DFT results

According to rev-vdW-DF2, the reaction Ru(C2H5)Cp(CO)2* + O* → Ru(C2H5)(CO)2* + cyclo[CH(O)CHCHCHCH]* on Ru(0001) (remark: this method puts whole depositions too far uphill) has a reaction energy (each species adsorbed separately) of 0.22 eV.
At the optB88-vdW//rev-vdW-DF2 level, the reaction MoHCp2* → MoCp2* + H* on Mo(110) (remark: this method puts whole depositions too far uphill) shows a reaction energy (each species adsorbed separately) of -0.11 eV.